At the r2SCAN meta-GGA level, Zn2Ge2As3P (#5) shows a field gradient Vzz (Zn) of -1.47 ×10²¹ V/m², a field gradient's asymmetry (Zn) of 0.70, a quadrupole coupling size (Zn) of 4.34 MHz, a highest NQR line (Zn) of 1.21 MHz, a field gradient Vzz (Ge) of 0.42 ×10²¹ V/m² and a field gradient's asymmetry (Ge) of 0.72.
According to r²SCAN+rVV10, KCaRuCl6 (P-31c) has a net moment of 0.00 μB/atom.
At the r2SCAN meta-GGA level, CeUCu2As2O2 (#99) shows a site moments (Ce) of 0.51 μB, a site moments (U) of 1.68 μB, a site moments (Cu) of -0.04 μB and a site moments (O) of -0.04 μB.
At the r²SCAN+rVV10 level, C12H12O3 (#2) shows a mean Bader basin volume (C) of 9.5 Å³, a mean Bader basin volume (H) of 6.1 Å³ and a mean Bader basin volume (O) of 15.3 Å³.
According to r2SCAN meta-GGA, Sc2Fe3Co (#166) (remark: metallic, and in good metals electrons carry most of the heat) has a bulk over shear modulus of 1.68, a longitudinal sound speed of 6.15 km/s, a transverse sound speed of 3.54 km/s, a mean sound speed of 3.93 km/s, a Debye temperature of 480 K and a minimum lattice thermal conductivity of 1.2 W/(m K).
According to r²SCAN+rVV10, Ba3Se2Br2 (#12) has a hole mass (along b) of 1.6 m_e, a hole mass (along a) of 1.6 m_e and a hole mass (normal to the ab plane) of 44 m_e.
At the r2SCAN meta-GGA level, LaAu2Ge2 (#129) shows an absorption of a small sphere in water (400 to 700 nm) of 15 μm²/μm³ and an absorption of a small sphere in water (700 to 1350 nm) of 6.4 μm²/μm³.
At the r²SCAN+U level, Li2AcUF8 (#82) shows a field gradient Vzz (Ac) of -21.6 ×10²¹ V/m² and a field gradient's asymmetry (Ac) of 0.10.
At the r2SCAN meta-GGA level, Ba2Cu5Al5 (#38) shows a permittivity at 633 nm (ε1) of -3.7 and a permittivity at 633 nm (ε2) of 27.
According to r2SCAN meta-GGA, CaTa4Se8 (#166) has an electrons per atom (filled shells, Ta 5d) of 3.9, an electrons per atom (filled shells, Se 4p) of 4.5 and a band centre from the Fermi level (filled shells, Se 4p) of -4.18 eV.
At the r²SCAN+rVV10 level, La3AuS6 (#2) shows a shear modulus of 19.9 GPa, a Young's modulus of 53.8 GPa, a Poisson ratio of 0.35, a density of 5.23 g/cm³, a hydrostatic bulk modulus of 56.3 GPa and a universal anisotropy index of 2.3.
According to r2SCAN meta-GGA, CeHf3O8 (#2) has an elastic constant (C44) of 69.4 GPa, an elastic constant (C55) of 91.5 GPa, an elastic constant (C66) of 41.0 GPa, an elastic constant (C14) of 24.9 GPa, an elastic constant (C15) of -9.5 GPa and an elastic constant (C16) of -47.2 GPa.